Calculated properties

LiP3 (P3_112) was studied in r2SCAN+rVV10, where its average volume per atom equals 19.7 Å^3/atom.
Ca6BiGe8O24 (C2) was studied in HSE06 hybrid DFT, where its average volume per atom equals 12.1 Å^3/atom.
PtTi5O12 (P-421m) was studied in r2SCAN+U, where its average volume per atom equals 10.5 Å^3/atom.
Mg2NiPt (Fm-3m) was studied in r2SCAN meta-GGA, where its average volume per atom equals 14.7 Å^3/atom.
Within r2SCAN meta-GGA, RuIr2O6 (P42/mnm) is found to have an average volume per atom of 10.6 Å^3/atom.
Within r2SCAN meta-GGA, Na2CaAl2SiO4(PO4)2 (Cc) is found to have an average volume per atom of 11.3 Å^3/atom.
Ge3Ru2O10 (Cmmm) was studied in r2SCAN meta-GGA, where its average volume per atom equals 9.9 Å^3/atom.
Within r2SCAN+U, Tl2WO4 (P-1) is found to have an average volume per atom of 18.3 Å^3/atom.
Within r2SCANh, GaAl4Cr2V5O18 (P-1) is found to have an average volume per atom of 9.4 Å^3/atom.
Ta6Nb2PS (P4mm) was studied in r2SCAN meta-GGA, where its average volume per atom equals 17.4 Å^3/atom.
MgZr2Nb2Al5 (R-3m) was studied in r2SCAN meta-GGA, where its average volume per atom equals 17.8 Å^3/atom.
Sr2Nb2SiO7 (Pmc2_1) was studied in r2SCAN meta-GGA, where its average volume per atom equals 13.6 Å^3/atom.
Within r2SCANh, KZn15S15Cl (Pm) is found to have an average volume per atom of 20.6 Å^3/atom.
Within r2SCAN meta-GGA, Pb3HfO8 (P2/c) is found to have an average volume per atom of 13.3 Å^3/atom.
Within r2SCAN meta-GGA, Hf23Sn12 (P-62m) (NSP calculation) is found to have an average volume per atom of 21.7 Å^3/atom.
Ca14SnGe17O48 (P1) was studied in r2SCAN meta-GGA, where its average volume per atom equals 12.2 Å^3/atom.